TASK on r2SCAN geometries run on SiGe (F-43m) with P on 3.7% of the Ge sites (8.7×10²⁰ cm⁻³), ordered alloy, periodic array of neutral dopants, at the undoped r2SCAN lattice, no spin-orbit coupling (remark: not checked against measurements) finished: E_V(doped) − E_V(undoped) with the host cores aligned = -0.069 eV, VBM spectral weight = 98 %, P character at the top of the valence band = 1.1 %, dopant-induced CB edge shift (host-core reference) = -0.106 eV, remaining spectral weight at the bottom of the conduction band = 96 %, projection of the CBM state onto P = 4.4 %